| compound | symmetry | system | experiment | functional | remark | result |
|---|---|---|---|---|---|---|
| HfSnO4 | No. 65 | - | - | DFT (PBE) | - | reciprocal of the direction-averaged inverse hole effective mass 1.760 m_e |
| GeC4Si3 | No. 156 | at 10 GPa | - | revPBE | - | reciprocal of the direction-averaged inverse hole effective mass 0.635 m_e |
| Li2TaNbO6 | No. 225 | at 5 GPa | - | r2SCAN meta-GGA | doubtful | reciprocal of the direction-averaged inverse hole effective mass 1.582 m_e |
| Al3B5N8 | No. 25 | at 2 GPa | - | DFT-LDA | doubtful | reciprocal of the direction-averaged inverse hole effective mass 1.234 m_e |
| CaTi2GeO6 | No. 225 | - | - | DFT-LDA | doubtful | reciprocal of the direction-averaged inverse hole effective mass 1.242 m_e |
| Ga2Al2SnO8 | No. 12 | - | - | DFT (PBEsol) | doubtful | reciprocal of the direction-averaged inverse hole effective mass 3.307 m_e |
| LiGeNbO5 | Pnma | -1.5% uniaxial strain along [100], other dimensions held | - | DFT (PBE) | - | reciprocal of the direction-averaged inverse hole effective mass 2.574 m_e; energy relative to the unstrained structure 1.518 meV per atom; uniaxial stress (+ tensile, − compressive) -2.194 GPa |
| GeSi5N8 | No. 82 | +1% biaxial strain in the (110) plane | - | GFN1-xTB (tight binding) | doubtful | reciprocal of the direction-averaged inverse hole effective mass 2.602 m_e |
| Zn3InAlO6 | No. 160 | +1.5% uniaxial strain along [11-20], other dimensions held | - | DFT (PBE) | - | reciprocal of the direction-averaged inverse hole effective mass 1.047 m_e; energy relative to the unstrained structure 1.597 meV per atom; uniaxial stress (+ tensile, − compressive) 3.168 GPa |
| SnGe2SeTe2 | No. 156 | - | - | DFT-LDA | - | reciprocal of the direction-averaged inverse hole effective mass 0.107 m_e |
| Sb4Se3Te3 | - | free-standing 2D crystal | - | PBE+D3(BJ) | - | reciprocal of the direction-averaged inverse hole effective mass 0.420 m_e |
| SnGe3Se4 | No. 6 | - | - | rev-vdW-DF2 | - | reciprocal of the direction-averaged inverse hole effective mass 0.416 m_e |
| Al2SeS | No. 160 | - | - | PBE+D3(BJ) | - | reciprocal of the direction-averaged inverse hole effective mass 0.509 m_e |
| silicon carbide | No. 156 | +3% biaxial strain in the (10-10) plane | unstrained SiC (alpha, wurtzite, P63mc): hole mass 1 m_e (300 K) | DFT (PBE) | - | reciprocal of the direction-averaged inverse hole effective mass 0.562 m_e; energy relative to the unstrained structure 28.55 meV per atom; mean in-plane stress σ∥ (positive = tensile) 14.40 GPa |
| InGaAlP3 | Imm2 | +3% biaxial strain in the (001) plane | - | PBE+D3(BJ) | - | reciprocal of the direction-averaged inverse hole effective mass 0.244 m_e |
| InGaP2 | P3m1 | -2.25% biaxial strain in the (10-10) plane | - | DFT (PBEsol) | - | reciprocal of the direction-averaged inverse hole effective mass 0.191 m_e; energy relative to the unstrained structure 11.36 meV per atom; mean in-plane stress σ∥ (positive = tensile) -3.474 GPa |
| TiSiC2 | No. 156 | - | - | DFT (PBEsol) | - | reciprocal of the direction-averaged inverse hole effective mass 0.689 m_e |
| MgZn3O4 | R3m | -3% uniaxial strain along [1-100] | - | DFT (PBEsol) | doubtful: the differences between the cells may be largely numerical noise or rounding | reciprocal of the direction-averaged inverse hole effective mass 0.560 m_e |
| YScGaN3 | P3m1 | - | - | r2SCAN meta-GGA | - | reciprocal of the direction-averaged inverse hole effective mass 0.671 m_e; Hill shear modulus 78.85 GPa; modulus of elasticity (Hill average) 208.7 GPa; elastic tensor component C11 350.6 GPa; elastic tensor component C12 143.9 GPa |
| SnBiSbTe4 | - | free-standing 2D crystal | - | DFT (PBE) | - | reciprocal of the direction-averaged inverse hole effective mass 0.448 m_e |
| gallium arsenide | - | - | hole mass 0.5 m_e (zinc blende) | TASK | - | reciprocal of the direction-averaged inverse hole effective mass 0.154 m_e |
| HfTi3O8 | No. 10 | -0.5% biaxial strain in the (001) plane | - | DFT (PBE) | - | reciprocal of the direction-averaged inverse hole effective mass 2.346 m_e; energy relative to the unstrained structure 0.530 meV per atom; mean in-plane stress σ∥ (positive = tensile) -1.507 GPa |
| Cd2Zn8S8TeSe | No. 6 | -0.75% uniaxial strain along [100] | - | DFT (PBEsol) | - | reciprocal of the direction-averaged inverse hole effective mass 0.318 m_e; energy relative to the unstrained structure 0.311 meV per atom; uniaxial stress (+ tensile, − compressive) -0.556 GPa |
| GaTe | - | sheet, +1% biaxial strain in its plane | - | r2SCAN+rVV10 | - | reciprocal of the direction-averaged inverse hole effective mass 1.670 m_e |
| SrSc2TiO6 | No. 155 | - | - | DFT (PBEsol) | doubtful | reciprocal of the direction-averaged inverse hole effective mass 1.569 m_e |
| wurtzite cadmium selenide | No. 186 | +2.4% biaxial strain in the (0001) plane, other dimensions held | unstrained CdSe (P63mc): hole mass 0.6 m_e (density-of-states) | DFT (PBE) | - | reciprocal of the direction-averaged inverse hole effective mass 0.146 m_e; energy relative to the unstrained structure 9.421 meV per atom; mean in-plane stress σ∥ (positive = tensile) 2.235 GPa |
| BiAlO3 | No. 160 | - | - | TPSS | - | reciprocal of the direction-averaged inverse hole effective mass 1.388 m_e |
| BaSrZr2O6 | No. 38 | started as Amm2 | - | DFT (PBE) | doubtful | reciprocal of the direction-averaged inverse hole effective mass 1.299 m_e |
| ScY2AlO6 | No. 146 | - | - | DFT (PBEsol) | - | reciprocal of the direction-averaged inverse hole effective mass 1.711 m_e |
| CuBiO2 | No. 71 | -0.75% biaxial strain in the (010) plane | - | LAK | - | reciprocal of the direction-averaged inverse hole effective mass 1.497 m_e; energy relative to the unstrained structure 1.413 meV per atom; mean in-plane stress σ∥ (positive = tensile) -1.362 GPa |
| Mg2GeSiO6 | No. 146 | -3.6% biaxial strain in the (0001) plane | - | DFT (PBEsol) | - | reciprocal of the direction-averaged inverse hole effective mass 1.549 m_e; energy relative to the unstrained structure 40.69 meV per atom; mean in-plane stress σ∥ (positive = tensile) -19.99 GPa |
| Zn2Ge2N3Cl3 | No. 146 | - | - | DFT (PBEsol) | doubtful | reciprocal of the direction-averaged inverse hole effective mass 1.473 m_e |